1. rutile germanium oxide [P42/mnm, no. 136], substitutional arsenic on the germanium site (As_Ge), charge 0, spin 1/2, about D2h symmetry: HSE06 (remark: this charge is never the stable one) N↑ − N↓ summed over all As atoms 0.28 electrons, N↑ − N↓ summed over all Ge atoms 0.08 electrons, N↑ − N↓ summed over all O atoms 0.64 electrons